First-principles data

When BaCuMnSe3 (Cmcm) is calculated with r²SCAN, the quadrupole coupling size (Cu) is 7.46 MHz, the highest NQR line (Cu) is 3.82 MHz, the field gradient Vzz (Mn) is 1.55 ×10²¹ V/m², the field gradient's asymmetry (Mn) is 0.50, the quadrupole coupling size (Mn) is 12.4 MHz and the highest NQR line (Mn) is 3.56 MHz.
We ran r²SCAN on KC3O4N5 (P21/c) and found that its electrons per atom (filled shells, N 2p) is 2.6 and its band centre from the valence band top (filled shells, N 2p) is -5.15 eV.
When GaAuGe (P63mc) is calculated with r²SCAN, the wavelength (dip in reflectance) is 670 nm and the reflectance (dip in reflectance) is 43 %.
When AlPd2Ba (R-3m) is calculated with r²SCAN, the computed band gap is 0.0 eV.
We ran r²SCAN+rVV10 on BeRb2Cl4 (P21/m) and found that its mean Bader charge (Rb) is 0.87 e, its mean Bader charge (Be) is 1.72 e and its mean Bader charge (Cl) is -0.87 e.
We ran r²SCAN on Sr4Zr4O11 (P1) and found that its bulk modulus is 141 GPa.
We ran r²SCAN on Al6CuMn5 (Cmmm) and found that its mean Bader charge (Mn) is -0.51 e, its mean Bader charge (Cu) is -1.12 e and its mean Bader charge (Al) is 0.61 e.
We ran r²SCAN+U on Mn7P6O24 (P-1) and found that its hole mass (at 3° from a) is 2.0 m_e and its hole mass (at 4° from the normal to the ab plane) is 30 m_e.
When Y4SiSeS2 (P2/m) is calculated with r²SCAN, the elastic constant (C11) is 151 GPa, the elastic constant (C12) is 43.0 GPa, the elastic constant (C13) is 55.5 GPa, the elastic constant (C22) is 151 GPa, the elastic constant (C23) is 57.3 GPa and the elastic constant (C33) is 134 GPa.
We ran r²SCAN+U on Pu2NaBr6 (R3) and found that its field gradient Vzz (Na) is 0.039 ×10²¹ V/m², its field gradient's asymmetry (Na) is 0.47, its quadrupole coupling size (Na) is 0.099 MHz and its highest NQR line (Na) is 0.051 MHz.
When La2InSn9 (P4/mmm) is calculated with r²SCAN, the reflectance (450 nm) is 74 %, the reflectance (550 nm) is 78 %, the reflectance (633 nm) is 78 % and the reflectance (650 nm) is 78 %.
When pentasodium triphosphate (C2/c) is calculated with r²SCAN, the hole mass (along b) is 4.8 m_e.
When BiGaPd2Hf2 (I-42d) is calculated with r²SCAN, the elastic constant (C11) is 182 GPa, the elastic constant (C12) is 102 GPa, the elastic constant (C13) is 99.0 GPa, the elastic constant (C33) is 182 GPa, the elastic constant (C44) is 65.9 GPa and the elastic constant (C66) is 66.2 GPa.
When C4H12N12Na2O6 (C2/m) is calculated with r²SCAN+rVV10, the energy above hull is 233 meV/atom, the cohesive energy is 4.25 eV/atom and the density is 1.83 g/cm³.
When TiMgSc2N (P4/mmm) is calculated with r²SCAN, the resistivity times mean free path along worst axis is 19.1 ×10⁻¹⁶ Ω m².
We ran r²SCAN on LaAu2Sb (Pmmn) and found that its electrons per atom (filled shells, La 5d) is 2.2, its band centre from the Fermi level (filled shells, La 5d) is -2.87 eV, its electrons per atom (filled shells, La 4f) is 0.2, its band centre from the Fermi level (filled shells, La 4f) is -2.27 eV, its electrons per atom (filled shells, Au 5d) is 9.6 and its band centre from the Fermi level (filled shells, Au 5d) is -4.78 eV.